| compound | space group | case | theory | remark | result |
|---|---|---|---|---|---|
| As1 Pd2 Sc5 | Fmmm, No. 69 | neutral As vacancy (V(As)), 32-atom supercell, elemental reference states | PBEsol | - | energy of formation 4.0 eV |
| Al2 Cu1 | - | (010)-oriented film, ~8 Å thick ({110} of the parent cubic lattice), outermost Cu replaced by Ni | HSE06 | - | WF 4.0 eV |
| Al1 C1 Ti3 | R-3m, No. 166 | Mo-on-Al substitution (Mo(Al)), sublattice concentration 1/7 | PET-OMat-S (machine-learned potential) | - | substitution energy 1.8 eV |
| In3Te | Pnma | (110) surface, 8.8 Å film | LDA | doubtful | DOS within ~0.2 eV of E_F 0.248 states/eV per atom |
| Hg1 O3 V1 | P-1, No. 2 | free-standing 2D crystal, N = 2 layers | rVV10 | - | directional harmonic mean hole mass ⟨1/m_h*⟩⁻¹ 1.242 m_e |
| Ba1 Bi1 H1 Mg1 | P4/nmm, No. 129 | (100) slab, 4.7 Å thick | r2SCAN+D3(BJ) | - | surface energy σ 0.7 J/m² |
| RhCu4Al5 | P4/m | (101) surface, 10.9 Å film | PET-MAD-S 1.6 (machine-learned potential) | - | surface energy σ 1.6 J/m² |
| Ga1 Y3 Zn2 | P-3m1, No. 164 | neutral Ga vacancy (V(Ga)), 36-atom supercell, elemental reference states | BEEF-vdW | doubtful: it includes the strain energy of another functional's geometry | energy of formation 1.9 eV |